DFT results

[PBE0-D3(BJ)] gas-phase reaction Zn(iPr)2 + HF → Zn(iPr)F + C3H8: magnitude of the imaginary frequency at the transition state = 1002 1/cm, RTS(F-H) for bond breaking = 1.162 Å, RTS(Zn-C) for bond breaking = 2.139 Å, d(C-H) of the forming bond in the transition state = 1.437 Å, d(Zn-F) of the forming bond in the transition state = 2.105 Å
[PBE0-D3(BJ)] gas-phase reaction PMe3 + HF → PMe2F + CH4: magnitude of the imaginary frequency at the transition state = 749 1/cm, RTS(F-H) for bond breaking = 1.358 Å, RTS(P-C) for bond breaking = 2.354 Å, d(C-H) of the forming bond in the transition state = 1.227 Å, d(P-F) of the forming bond in the transition state = 2.099 Å